Computed values

wurtzite aluminium nitride, Si at the Al position paired with a N interstitial (Si_Al–Nᵢ), charge +1, spin 1/2, about Cs symmetry, nucleus: N with 1 N at 1.35 Å, 1 Si at 1.70 Å and 3 Al at 2.17 to 2.24 Å, part of the defect and with the most spin by DD-PBE0 on HSE06 geometries => isotropic hyperfine parameter A_iso of ¹⁴N 15.5 MHz, axial part b of the ¹⁴N hyperfine interaction (A∥ = a_iso + 2b) 25.5 MHz, e²Qq/h (¹⁴N) -4.46 MHz, atomic spin population (Voronoi partitioning) 0.485 electrons
alpha-gallium mononitride, Ir interstitial defect (Irᵢ), charge 0, spin 1/2, about Cs symmetry, nucleus: N with 3 Ga at 1.88 to 2.02 Å and 1 Ir at 1.99 Å, 1.99 Å from the atom with the most spin, mean of 2 alike by r2SCAN on HSE06 geometries (remark: in a test radical the isotropic part was over 25% off the all-electron value) => isotropic hyperfine parameter A_iso of ¹⁴N 14.1 MHz, axial part b of the ¹⁴N hyperfine interaction (A∥ = a_iso + 2b) 10.3 MHz
hexagonal boron nitride, Mg at the B position paired with Mg at the B position (Mg_B–Mg_B), at the measured lattice, charge -1, spin 1/2, about C1 symmetry, nucleus: N with 1 B at 1.38 Å and 2 Mg at 1.92 to 2.00 Å, with the most spin by PBEsol on HSE06 geometries (remark: this charge is never the stable one) => isotropic hyperfine parameter A_iso of ¹⁴N 21.6 MHz, axial part b of the ¹⁴N hyperfine interaction (A∥ = a_iso + 2b) 33.0 MHz, e²Qq/h (¹⁴N) 3.34 MHz, atomic spin population (Voronoi partitioning) 0.678 electrons